{"compound": "barium manganate", "space_group": "P212121", "method": "r²SCAN+U", "nearest neighbours (Mn–O) [Å]": 1.63, "nearest neighbours (Ba–O) [Å]": 2.75}